Na2TlNbO4 (I-42m), +2% biaxial strain in the (110) plane; mTASK; hole mass (harmonic mean over directions) 2.330 m_e
trigonal Ce2TiO6 (P-3m1); PBEsol (remark: doubtful); hole mass (harmonic mean over directions) 0.997 m_e
orthorhombic K4Li2AlGaP4 (I222); r²SCAN; hole mass (harmonic mean over directions) 1.975 m_e
Rb2CdGeSe4 (I-4), +3% shear strain between [100] and [001]; r²SCAN; hole mass (harmonic mean over directions) 0.802 m_e; energy relative to the unstrained cell 0.888 meV/atom; shear stress 0.298 GPa
orthorhombic LaYO3 (Imma), ε_biax = +2% in the (100) plane, all other strains zero; r²SCAN; hole mass (harmonic mean over directions) 1.157 m_e; energy relative to the unstrained cell 12.25 meV/atom; mean in-plane stress, positive in tension 6.394 GPa
C6H11AuCl2S3 (P212121), +2% uniaxial strain along [001], other dimensions held; r²SCAN+D3(BJ)-ATM; hole mass (harmonic mean over directions) 4.957 m_e
rhombohedral LaCuSTe (R-3m); PBEsol; hole mass (harmonic mean over directions) 0.474 m_e
monoclinic CH7N7O4 (Pc), under an applied pressure of 4 GPa; r²SCAN+D3(BJ) (remark: doubtful); hole mass (harmonic mean over directions) 4.840 m_e
monoclinic Ba2BiTaO6, uniaxial strain ε = -1.5% along [010]; PBEsol (remark: doubtful); hole mass (harmonic mean over directions) 0.422 m_e
monoclinic C5Cl2BrI2N (P21/c); rVV10; hole mass (harmonic mean over directions) 1.800 m_e; shear modulus (Hill average) 5.20 GPa; Young's modulus (Hill average) 13.94 GPa; Poisson's ratio (Hill average) 0.339
Ca2AsN3 (Cmc21); PBEsol; hole mass (harmonic mean over directions) 2.606 m_e
monoclinic CdZrSi2O7 (C2); BEEF-vdW; hole mass (harmonic mean over directions) 2.677 m_e
trigonal Pb5MgSe3Te3 (P3m1); PBEsol; hole mass (harmonic mean over directions) 0.130 m_e
rhombohedral Hg2Mg3S4Se (R3m); WC; hole mass (harmonic mean over directions) 0.274 m_e
orthorhombic MgSbF5 (Immm); PBEsol (remark: doubtful); hole mass (harmonic mean over directions) 1.939 m_e
orthorhombic Cs2GeClBr3 (Immm), (001)-plane biaxial strain: -1%; r²SCAN; hole mass (harmonic mean over directions) 0.177 m_e; energy relative to the unstrained cell 1.235 meV/atom; mean in-plane stress, positive in tension -0.490 GPa
rhombohedral CuBiSeTe (R-3m); rSCAN; hole mass (harmonic mean over directions) 0.378 m_e
tetragonal SrSnO3 (I4/mcm), uniaxial strain ε = -1.2% along [110]; r²SCAN (remark: doubtful); hole mass (harmonic mean over directions) 1.492 m_e
cubic Cs2ThCl6 (Fm-3m); HLE16 (remark: doubtful); hole mass (harmonic mean over directions) 3.867 m_e
triclinic C4H5N3O5 (P-1); HLE16 (remark: doubtful); hole mass (harmonic mean over directions) 5.067 m_e
C6Cl2N2S4 (P21/c), at 2 GPa; r²SCAN+D3(BJ); hole mass (harmonic mean over directions) 2.123 m_e
CsSnH (P21/m); BEEF-vdW; hole mass (harmonic mean over directions) 1.425 m_e; shear modulus (Hill average) 4.94 GPa; Young's modulus (Hill average) 12.79 GPa; Poisson's ratio (Hill average) 0.295; longitudinal speed of sound in a polycrystal 2.113 km/s
monoclinic C6H18BGaO (P21/c), under an applied pressure of 1 GPa; r²SCAN+D3(BJ)-ATM (remark: doubtful: the cell isn't fully relaxed); hole mass (harmonic mean over directions) 3.708 m_e
monoclinic FeBi2F8 (C2/m); r²SCAN+rVV10 (remark: doubtful); hole mass (harmonic mean over directions) 6.991 m_e